DFT results

gaseous GeCl2Br, name: bromodichlorogermyl radical
functional: binary-encounter-Bethe (BEB) theory on Hartree-Fock orbitals with an ωB97M-V threshold
remark: not checked against measurements
total electron impact ionisation cross-section at 10 eV: 0.0542 Å²
total electron impact ionisation cross-section at 12 eV: 0.262 Å²
total electron impact ionisation cross-section at 15 eV: 1.76 Å²
total electron impact ionisation cross-section at 20 eV: 5.08 Å²
total electron impact ionisation cross-section at 30 eV: 9.27 Å²
total electron impact ionisation cross-section at 50 eV: 12.4 Å²

gaseous ScI2(OH), name: hydroxodiiodoscandium
functional: binary-encounter-Bethe (BEB) theory on Hartree-Fock orbitals with an ωB97M-V threshold
remark: not checked against measurements; Hartree-Fock's electronic state may differ from DFT's
total electron impact ionisation cross-section at 10 eV: 0.126 Å²
total electron impact ionisation cross-section at 12 eV: 1.68 Å²
total electron impact ionisation cross-section at 15 eV: 4.69 Å²
total electron impact ionisation cross-section at 20 eV: 8.60 Å²
total electron impact ionisation cross-section at 30 eV: 12.9 Å²
total electron impact ionisation cross-section at 50 eV: 15.3 Å²